DFT results

rev-vdW-DF2 predicts that the neutral S self-interstitial (Sᵢ) in ordered In₀.₂₅Ga₀.₇₅Se₀.₇₅S₀.₂₅ [P3m1] (supercell size: 32 atoms, reference: pure elements) (remark: doubtful: it includes the strain energy of another functional's geometry) has a formation energy of 0.02 eV.

DFT (PBEsol) gives a neutral vacancy on the O sublattice (V_O) in CoO₂Pd delafossite (supercell size: 28 atoms, reference: pure elements) (remark: doubtful) a formation energy of 3.24 eV.

PBEsol+D3 gives neutral antisite S on the Si sublattice (S_Si) in tetragonal silicon disulfide (24-atom cell, Si-rich growth conditions) (remark: doubtful: it includes the strain energy of another functional's geometry) a formation energy of 4.97 eV.

DFT (PBEsol) predicts that the neutral N self-interstitial (Nᵢ) in GaN (gallium nitride) (36-atom cell, N-rich growth conditions) has a formation energy of 4.59 eV.

DFT (r2SCAN) gives a neutral vacancy on the Te sublattice (V_Te) (site 2 of 5) in ordered Mg₀.₄Cd₀.₆Te [Cm] (supercell size: 30 atoms, reference: pure elements) a formation energy of 3.60 eV.

DFT (r2SCAN) predicts that neutral antisite As on the In sublattice (As_In) (next to 2 P and 2 Sb) in ordered InP₀.₅As₀.₂₅Sb₀.₂₅ [Amm2] (supercell size: 32 atoms, reference: pure elements) has a formation energy of 1.71 eV.

PET-OMAD-S (machine-learned potential) gives a neutral vacancy on the B sublattice (V_B) in B₃Re₇ [P6₃mc] (40-atom cell, B-rich growth conditions) a formation energy of 1.32 eV.

PBE+D3(BJ) predicts that neutral antisite Zn on the Mg sublattice (Zn_Mg) in AgMg₂Zn [Fm3̄m] (supercell size: 32 atoms, reference: pure elements) (remark: doubtful: it includes the strain energy of another functional's geometry) has a formation energy of 0.55 eV.

MACE-MPA-0 (machine-learned potential) predicts that a neutral vacancy on the S sublattice (V_S) (site 2 of 3) in S₃SeSnZr [P3m1] (supercell size: 24 atoms, reference: pure elements) (remark: doubtful: it includes the strain energy of another functional's geometry) has a formation energy of 1.31 eV.

DFT-LDA gives a neutral Ge interstitial in Si4GeC3 [P-43m] (32-atom cell, from the pure elements) (remark: doubtful: it includes the strain energy of another functional's geometry) a formation energy of 2.73 eV.

PET-OMat-S (machine-learned potential) predicts that neutral antisite Pt on the Ir sublattice (Pt_Ir) in IrPt [R3̄m] (32-atom cell, Ir-rich growth conditions) has a formation energy of -0.28 eV.

DFT (PBEsol) predicts that a neutral vacancy on the Sn sublattice (V_Sn) (next to 3 Si and 1 Sn) in ordered Si₀.₅Sn₀.₅ [R3̄m] (32-atom cell, Si-rich growth conditions) (remark: doubtful) has a formation energy of 3.20 eV.